First-principles data

According to r2SCAN+rVV10, Fd-3m TiW(100) [bcc (100)] on Fm-3m ScN(100) (remark: this method failed a lab check: work of separation) has an ideal work of separation (W$_{sep}$) of 3.92 J m-2.
According to r2SCAN+rVV10 with HSE06 band edges, body-centered cubic Nb(111) deposited on trigonal La$_{2}$O$_{2}$Se(0001) (remark: this method failed a lab check: a barrier's change between two metals on one substrate) has an n-type barrier height of 0.85 eV and a p-type barrier height of 2.41 eV.
According to r2SCAN+rVV10 with HSE06 band edges, the monoclinic SrBi$_{2}$O$_{4}$(100)/rhombohedral Ga$_{7}$Te$_{10}$(01$\bar{1}$2) heterointerface has a valence-band edge of the film above that of the substrate of -1.32 eV and a conduction-band edge of the film above that of the substrate of 0.73 eV.
At the r2SCAN+rVV10 with HSE06 band edges level, the orthorhombic Sr$_{2}$PdO$_{3}$(001)/cubic BP(110) heterointerface shows a valence-band edge of the film above that of the substrate of 0.32 eV and a conduction-band edge of the film above that of the substrate of 0.40 eV.